Simulation summary

r2SCAN+rVV10 gives the CuAu3 (110)/CdP2 (100) interface (remark: this method failed a lab check: work of separation) a work of separation of 1.65 J/m².
r2SCAN+rVV10 gives the Cu (100)/SrTiO3 (100) interface (remark: this method failed a lab check: work of separation) a work of separation of 1.35 J/m².
r2SCAN+rVV10 gives P63/mmc Tl(10-10) on I4/mmm Ba2HfS4(001) (remark: this method failed a lab check: work of separation) a work of separation of 0.48 J/m².
r2SCAN predicts that a crystalline Pt3Ta electrode on a-Al2O3, with 7 interfacial O atoms per nm² (remark: a learned potential made the glass) has a work function of the parted electrode of 5.878 eV and a unrelaxed work of separation of 2.253 J/m².
r2SCAN+rVV10 gives Fm-3m YH2(111) on P42/nmc Nb4O5(100) a work of separation of 2.29 J/m², a shortest distance across of 1.94 Å and a contact potential of -1.34 eV.
r2SCAN+rVV10 with HSE06 band edges predicts that CoAl(110) on KBr(110) (rock salt structure) has an electron barrier of 2.29 eV.
HSE06+SOC gives the InGaP (50% In)/Hg0.4375Zn0.5625S0.9375Te0.0625 heterojunction on Ge(110) (remark: this method failed a lab check: barrier for electrons) an electron barrier from the first layer into the second of -0.841 eV.
r2SCAN+rVV10 gives the cubic SrZrO3 (110)/Sb2Se3 (100) interface a work of separation of 0.51 J/m², a shortest distance across of 3.01 Å and an interface dipole of 0.33 eV.